DFT results

| crystal | symmetry | system | theory | result |
|---|---|---|---|---|
| Al3CuCo3 | R3m | - | GAM | net spin moment 0.59 μB/atom |
| δ-Ni2Al3 | - | shear strain of +2.25% between the [1-100] and [0001] directions | r2SCAN | average nearest-neighbor distance ⟨d_NN⟩ 2.416 angstrom; min. Ni–1NN distance 2.413 angstrom; d_max from Ni to its first coordination shell 2.724 angstrom |